First-principles data

Formula  Symmetry  Theory  Result
ordered Cs$_{3}$AuBr$_{0.5}$Cl$_{1.5}$  C2/m  r²SCAN+rVV10  electrons per atom (filled shells, Cs 5p) 6.0; band centre from the valence band top (filled shells, Cs 5p) -7.33 eV; electrons per atom (filled shells, Au 5d) 10; band centre from the valence band top (filled shells, Au 5d) -1.09 eV; electrons per atom (filled shells, Br 4p) 5.8; band centre from the valence band top (filled shells, Br 4p) -1.32 eV
Rh-Ga-Al compound RhGa$_{12}$Al$_{6}$  P$\bar{1}$  r²SCAN  electrons per atom (filled shells, Al 3p) 1.9; band centre from the Fermi level (filled shells, Al 3p) -4.32 eV